First-principles data

Q: What does HSE06 give for a nearest-neighbor Ge$_{Zr}$–V$_{O}$ pair in m-ZrO$_{2}$ (charge -1, spin 1/2, on the O site with 3 Zr at a mean 2.09 Å, about C1 symmetry, nucleus: O with 3 Zr at 2.07 to 2.13 Å, 2.69 Å from the atom with the most spin)?
A: The isotropic ¹⁷O hyperfine coupling a is -26.7 MHz, the axial ¹⁷O hyperfine coupling b (A∥ = a + 2b) is -3.41 MHz, the quadrupole coupling eQVzz/h of ¹⁷O is 0.90 MHz, the field-gradient asymmetry η is 0.45, the net spin on the atom (in its Voronoi cell) is 0.031 electrons and the net s spin on the atom (in its PAW sphere) is 0.003 electrons.

Task: estimate the HSE06 result for Ga on Al's site next to a vacancy of O in theta-Al2O3 in C2/m (charge -1, spin 1/2, on the Al site with 4 O at a mean 1.77 Å and the O site with 3 Al at a mean 1.79 Å, about C1 symmetry, nucleus: O with 3 Al at 1.75 to 1.89 Å, 1.89 Å from the atom with the most spin).
Answer: isotropic ¹⁷O hyperfine coupling a -55.0 MHz, axial ¹⁷O hyperfine coupling b (A∥ = a + 2b) -6.59 MHz, quadrupole coupling eQVzz/h of ¹⁷O 2.71 MHz, field-gradient asymmetry η 0.33, net spin on the atom (in its Voronoi cell) 0.054 electrons and net s spin on the atom (in its PAW sphere) 0.006 electrons

Q: What does r2SCAN on HSE06 geometries give for Ti on Hf's site next to interstitial O in HfO2 in Pca21 (charge -1, spin 1/2, about C1 symmetry, nucleus: O with 1 O at 2.02 Å and 3 Hf at 2.06 to 2.35 Å, part of the defect and with the most spin) (remark: this charge is never the stable one; the electron may be partly the host's own; in a test radical the isotropic part was over 25% off the all-electron value)?
A: The isotropic ¹⁷O hyperfine coupling a is -86.6 MHz and the axial ¹⁷O hyperfine coupling b (A∥ = a + 2b) is -84.0 MHz.

Task: estimate the r2SCAN on HSE06 geometries result for a nearest-neighbor Cu$_{Zn}$–Si$_{Zn}$ pair in wurtzite ZnO (charge +2, spin 1/2, about C1 symmetry, nucleus: O with 4 Zn at 1.96 to 1.98 Å, 4.88 Å from the atom with the most spin) (remark: in a test radical the isotropic part was over 25% off the all-electron value).
Answer: isotropic ¹⁷O hyperfine coupling a -2.15 MHz and axial ¹⁷O hyperfine coupling b (A∥ = a + 2b) -1.27 MHz

Q: What does HSE06 give for a nearest-neighbor Ga$_{Ti}$–H$_{i}$ pair in rutile TiO$_{2}$ in P4$_{2}$/mnm (charge -1, spin 1/2, about C1 symmetry, nucleus: O with 3 Ti at 1.87 to 2.04 Å, 2.04 Å from the atom with the most spin)?
A: The isotropic ¹⁷O hyperfine coupling a is 5.71 MHz, the axial ¹⁷O hyperfine coupling b (A∥ = a + 2b) is -2.62 MHz, the net spin on the atom (in its Voronoi cell) is 0.015 electrons, the net s spin on the atom (in its PAW sphere) is -0.001 electrons and the net p spin on the atom (in its PAW sphere) is -0.007 electrons.

Task: estimate the HSE06 result for the Sb$_{Hf}$ defect in zircon-type HfSiO$_{4}$ (charge -2, spin 1/2, about D2d symmetry, nucleus: O with 1 Si at 1.65 Å and 2 Hf at 2.08 to 2.21 Å, 4.31 Å from the atom with the most spin, mean of 4 alike) (remark: this charge is never the stable one).
Answer: isotropic ¹⁷O hyperfine coupling a -3.11 MHz, axial ¹⁷O hyperfine coupling b (A∥ = a + 2b) -0.34 MHz, quadrupole coupling eQVzz/h of ¹⁷O 3.01 MHz, field-gradient asymmetry η 0.68, net spin on the atom (in its Voronoi cell) 0.002 electrons and net p spin on the atom (in its PAW sphere) 0.001 electrons

Task: estimate the PBEsol on HSE06 geometries result for a nearest-neighbor F$_{O}$–P$_{Si}$ pair in ZrSiO$_{4}$ in I4$_{1}$/amd (charge +1, spin 1/2, about Cs symmetry, nucleus: O with 1 Si at 1.65 Å and 2 Zr at 2.18 to 2.25 Å, 2.57 Å from the atom with the most spin) (remark: this charge is never the stable one).
Answer: isotropic ¹⁷O hyperfine coupling a -32.1 MHz, axial ¹⁷O hyperfine coupling b (A∥ = a + 2b) -9.55 MHz, quadrupole coupling eQVzz/h of ¹⁷O 2.86 MHz and net spin on the atom (in its Voronoi cell) 0.068 electrons

Q: What does r2SCAN on HSE06 geometries give for a nearest-neighbor Al$_{Mg}$–N$_{O}$ pair in periclase (MgO) (charge +1, spin 1/2, about C2v symmetry, nucleus: O with 6 Mg at 2.08 to 2.11 Å, 3.01 Å from the atom with the most spin, mean of 2 alike) (remark: in a test radical the isotropic part was over 25% off the all-electron value)?
A: The isotropic ¹⁷O hyperfine coupling a is 1.76 MHz and the axial ¹⁷O hyperfine coupling b (A∥ = a + 2b) is -0.07 MHz.

Q: What does DD-PBE0 on HSE06 geometries give for Fe on Ga's site next to S on O's site in β-Ga2O3 in C2/m (charge +2, spin 5/2, on the O site with 3 Ga at a mean 1.91 Å and the Ga site with 6 O at a mean 2.00 Å, about C1 symmetry, nucleus: O with 3 Ga at 1.88 to 2.11 Å and 1 Fe at 1.95 Å, 1.95 Å from the atom with the most spin)?
A: The isotropic ¹⁷O hyperfine coupling a is -11.7 MHz, the axial ¹⁷O hyperfine coupling b (A∥ = a + 2b) is -3.58 MHz, the quadrupole coupling eQVzz/h of ¹⁷O is -2.42 MHz and the net spin on the atom (in its Voronoi cell) is 0.139 electrons.

Q: What does r2SCAN on HSE06 geometries give for Zr on Si's site next to interstitial Cu in α-quartz SiO2 in P3221 (charge +2, spin 1/2, about C1 symmetry, nucleus: O with 1 Si at 1.66 Å, 1 Cu at 1.88 Å and 1 Zr at 2.06 Å, 1.88 Å from the atom with the most spin) (remark: in a test radical the isotropic part was over 25% off the all-electron value)?
A: The isotropic ¹⁷O hyperfine coupling a is -33.1 MHz and the axial ¹⁷O hyperfine coupling b (A∥ = a + 2b) is -15.7 MHz.

Task: estimate the HSE06 result for a nearest-neighbor V$_{O}$–V$_{Y}$ pair in cubic Y$_{2}$O$_{3}$ (charge -2, spin 1/2, on the Y site with 6 O at a mean 2.28 Å, about C1 symmetry, nucleus: O with 4 Y at 2.28 to 2.30 Å, 4.58 Å from the atom with the most spin).
Answer: isotropic ¹⁷O hyperfine coupling a -11.2 MHz, axial ¹⁷O hyperfine coupling b (A∥ = a + 2b) -1.82 MHz, quadrupole coupling eQVzz/h of ¹⁷O -1.04 MHz, field-gradient asymmetry η 0.54, net spin on the atom (in its Voronoi cell) 0.039 electrons and net s spin on the atom (in its PAW sphere) 0.001 electrons

Q: What does PBEsol on HSE06 geometries give for the Tc$_{Ge}$ defect in rutile GeO$_{2}$ in P4$_{2}$/mnm (charge +1, spin 1, about C2h symmetry, nucleus: O with 1 Tc at 1.91 Å and 2 Ge at 1.91 to 1.95 Å, 1.91 Å from the atom with the most spin, mean of 2 alike) (remark: the ground state is unsure)?
A: The isotropic ¹⁷O hyperfine coupling a is 0.38 MHz, the axial ¹⁷O hyperfine coupling b (A∥ = a + 2b) is 2.38 MHz, the quadrupole coupling eQVzz/h of ¹⁷O is 4.19 MHz and the net spin on the atom (in its Voronoi cell) is 0.074 electrons.